Compound, Symmetry, Case, Method, Remark, Total spin magnetic moment of the cell [μ_B], Highest spin magnetic moment among all atomic sites [μ_B]
La3YO6, P3m1, "F substituting for O (site 2 of 6), 5.56% F", DFT-PBE, doubtful, 0.332, 0.019